At the DLPNO-CCSD(T)/CBS//B3LYP-D4 plus ωB97M-V/SMD solvation level, the aqueous Si(SiH3)3-H + H2O reaction (Si-H cleavage, Si cluster model) (no explicit water beyond the model, etchant concentration 1 mol·L⁻¹, direct mechanism, no adduct formed) (remark: this method missed its lab check; the change with temperature is unreliable) shows a common logarithm of the transition-state theory (TST) rate per bond per second in pure water at 80 °C of -18.0 and a common logarithm of the transition-state theory (TST) rate per bond per second in pure water at 160 °C of -13.0.
According to LC-ωPBE-D3(BJ)/SMD//B3LYP-D4, hydrolysis of the Si–Ge bond in the SiGe cluster model Si(GeH3)(OH)2-GeH3 by H2O in aqueous solution (associative route in pure H₂O, 3 explicit waters in addition to the reactants) (remark: this method missed its lab check; the change with temperature is unreliable; ωB97M-V's barriers for Ge and SiGe are far above those from measured etch rates) has a common logarithm of the transition-state theory (TST) rate per bond per second in pure water at 80 °C of -1.1 and a common logarithm of the transition-state theory (TST) rate per bond per second in pure water at 160 °C of 0.0.
According to PBE0-D3(BJ)/SMD//B3LYP-D4, hydrolysis of the Ge–O bond in the GeO2 cluster model Ge(OGeH3)2(OH)-OGeH3 by H2O in aqueous solution (associative route in pure H₂O, 3 explicit waters in addition to the reactants) (remark: this method missed its lab check; the change with temperature is unreliable) has a common logarithm of the transition-state theory (TST) rate per bond per second in pure water at 80 °C of 1.7 and a common logarithm of the transition-state theory (TST) rate per bond per second in pure water at 160 °C of 2.0.
According to r²SCAN-D4/SMD//B3LYP-D4, the cleavage of the Zr–O bond by HCl in water for the Zr(OH)F2-OZr(OH)3 cluster model of ZrO2 (pathway with the new ligand coordinating to the metal first, 3 additional explicit waters, preformed etchant complex at 1 mol/L) (remark: this method missed its lab check; the change with temperature is unreliable; the metal has fewer neighbors than in many solids, so may react far more easily than its film; the metal may hold too few waters; ωB97M-V's barriers on metals are below measured ones; forms with a further bridge, which can be much lower, were left out) has a log10(k_Eyring/s⁻¹) per bond at 80 °C with 1 mol/L pre-associated etchant of 5.7.
At the r²SCAN-D4/SMD//B3LYP-D4 level, the aqueous cleavage of the Si-Ge bond of SiH2(GeH3)-GeH3 (a cluster model of SiGe) by water (no further explicit waters, etchant at 1 mol/L, direct path with no adduct) (remark: this method missed its lab check; the change with temperature is unreliable; ωB97M-V's barriers for Ge and SiGe are far above those from measured etch rates) shows a common logarithm of the transition-state theory (TST) rate per bond per second in pure water at 80 °C of -11.5 and a common logarithm of the transition-state theory (TST) rate per bond per second in pure water at 160 °C of -7.8.
At the r²SCAN-D4/SMD//B3LYP-D4 level, the aqueous cleavage of the Sn-O bond of Sn(OH)-OSnOH (a cluster model of SnO) by HF with H3O⁺ (3 further explicit waters, etchant at 1 mol/L, its parts already together, a path on which the metal first binds the new group) (remark: this method missed its lab check; the change with temperature is unreliable; rough, as its top isn't a saddle; the metal has fewer neighbors than in many solids, so may react far more easily than its film; the metal may hold too few waters; ωB97M-V's barriers on metals are below measured ones; forms with a further bridge, which can be much lower, were left out) shows a log10(k_Eyring/s⁻¹) per bond at 80 °C with 1 mol/L pre-associated etchant of 7.3.
At the ωB97M-V/C-PCM//B3LYP-D4 level, the aqueous-phase reaction of HF with Si(SiH3)(OH)2-SiH3 (Si cluster model) that breaks the Si-Si bond (with 6 extra explicit water molecules and 1 M etchant, via an associative route) (remark: this method missed its lab check; the change with temperature is unreliable; rough, as its top isn't a saddle) shows a log10 of the per-bond transition state theory rate in s⁻¹ at 80 °C in 1 M etchant of 0.6.
At the r²SCAN-D4/SMD//B3LYP-D4 level, NH4⁺-assisted Sn–O cleavage by aqueous HF2⁻ in the Sn(OH)3-OSn(OH)3 model of SnO2 (pathway with the new ligand coordinating to the metal first, 3 additional explicit waters, preformed etchant complex at 1 mol/L) (remark: this method missed its lab check; the change with temperature is unreliable; the metal has fewer neighbors than in many solids, so may react far more easily than its film; the metal may hold too few waters; ωB97M-V's barriers on metals are below measured ones; forms with a further bridge, which can be much lower, were left out) shows a log10(k_Eyring/s⁻¹) per bond at 80 °C with 1 mol/L pre-associated etchant of 5.0.
According to PBE0-D3(BJ)/SMD//B3LYP-D4, the cleavage of the Y–O bond by HF in water for the YCl2(H2O)-OY(OH)2(H2O) cluster model of Y2O3 (1 M etchant, 3 more waters treated explicitly, bond from the metal to the incoming group forms first) (remark: this method missed its lab check; the change with temperature is unreliable; another path, with a much lower barrier, may be taken instead; the metal has fewer neighbors than in many solids, so may react far more easily than its film; the metal may hold too few waters; ωB97M-V's barriers on metals are below measured ones; forms with a further bridge, which can be much lower, were left out) has a log10 of the per-bond transition state theory rate in s⁻¹ at 80 °C in 1 M etchant of 6.4.
At the LC-ωPBE-D3(BJ)/SMD//B3LYP-D4 level, the aqueous cleavage of the Si-N bond of SiF2-NH in the ring SiF2NH(SiH2NH)3 (a cluster model of silicon nitride) by acid hydrolysis with H3O⁺ (3 further explicit waters, etchant at 1 mol/L, associative path) (remark: this method missed its lab check; the change with temperature is unreliable; ωB97M-V's Si-N barriers are far below those from measured etch rates) shows a log10 of the per-bond transition state theory rate in s⁻¹ at 80 °C in 1 M etchant of 3.5 and a log10 of the per-bond transition state theory rate in s⁻¹ at 160 °C in 1 M etchant of 3.6.
At the ωB97M-V/C-PCM//B3LYP-D4 level, the aqueous oxidation of the Si-H bond of SiH-H on an edge of a ten-atom cage cut from silicon and capped with H, as on a (100) face (a cluster model of silicon) by H2SO5 (3 extra explicit H2O, preassociated etchant at 1 mol/L, concerted oxidation) (remark: this method missed its lab check; the change with temperature is unreliable; B3LYP-D4 and ωB97M-V disagree, so the saddle may be misplaced; probably too high, as this functional overestimates saddles with a long O-O bond) shows a log10(k_Eyring/s⁻¹) per bond at 80 °C with 1 mol/L pre-associated etchant of -11.1 and a log10(k_Eyring/s⁻¹) per bond at 130 °C with 1 mol/L pre-associated etchant of -9.2.
According to DLPNO-CCSD(T)/CBS//B3LYP-D4 plus ωB97M-V/SMD solvation, the aqueous-phase Si-C oxidation of Si(OH)F2-CH2SiH3 (cluster model of either SiC or SiCO) by HO2⁻ (3 extra explicit H2O, [etchant] = 1 M, multistep oxidation pathway) (remark: this method missed its lab check; the change with temperature is unreliable; B3LYP-D4 and ωB97M-V disagree, so the saddle may be misplaced) has a log10 of the per-bond transition state theory rate in s⁻¹ at 80 °C in 1 M etchant of -1.1.
At the DLPNO-CCSD(T)/CBS//B3LYP-D4 plus ωB97M-V/SMD solvation level, the aqueous cleavage of the Si-N bond of SiCl(OH)2-NHSiH3 (a cluster model of nitride with leftover Cl) by F⁻ (with 3 extra explicit water molecules and 1 M etchant, via an associative route) (remark: this method missed its lab check; ωB97M-V's Si-N barriers are far below those from measured etch rates) shows a log10 of the per-bond transition state theory rate in s⁻¹ at 25 °C in 1 M etchant of -2.1.
According to ωB97M-V/C-PCM//B3LYP-D4, aqueous Ge-O scission with H2O2 as the etching species (no O-O cleavage, Ge(OH)-OGeOH cluster for GeO) (with 3 extra explicit water molecules and 1 M etchant, via an associative route) (remark: this method missed its lab check; the change with temperature is unreliable) has a log10 of the per-bond transition state theory rate in s⁻¹ at 80 °C in 1 M etchant of 5.7.
According to r²SCAN-D4/SMD//B3LYP-D4, the reaction of SiH(SiH3)(OH)-SiH3 with H2O2/HF in water (Si-Si bond oxidation, silicon cluster model) (3 extra explicit H2O, preassociated etchant at 1 mol/L, concerted oxidation) (remark: this method missed its lab check; the change with temperature is unreliable) has a log10(k_Eyring/s⁻¹) per bond at 80 °C with 1 mol/L pre-associated etchant of 2.5.
According to r²SCAN-D4/SMD//B3LYP-D4, the attack of aqueous F⁻, accompanied by NH4⁺, on SiGe (modeled by the Si(GeH3)3-GeH3 cluster) with rupture of the Si–Ge bond (associative reaction path, 1 M etchant as a preformed complex, 3 added explicit waters) (remark: this method missed its lab check; the change with temperature is unreliable; ωB97M-V's barriers for Ge and SiGe are far above those from measured etch rates) has a log10(k_Eyring/s⁻¹) per bond at 80 °C with 1 mol/L pre-associated etchant of -5.7.